DFT results

We ran DD-PBE0 on HSE06 geometries on a Ga-on-As antisite adjacent to a Si substitutional on As in zinc-blende GaAs (q = +1, S = 1, approx. Cs point group) (remark: the ground state is unsure) and found that its combined contribution of all arsenic atoms to the net spin magnetisation is 0.80 electrons, its combined contribution of all gallium atoms to the net spin magnetisation is 1.19 electrons and its combined contribution of all silicon atoms to the net spin magnetisation is 0.01 electrons.